Calculated properties

Within r2SCAN, diffusion of the pair of substitutional O and a vacancy on N sites along the Σ11 (113)[1-10] symmetric tilt grain boundary in rock-salt TiN (remark: not checked against measurements) is found to have a segregation energy from the same defect in bulk TiN (negative if bound) of -0.89 eV.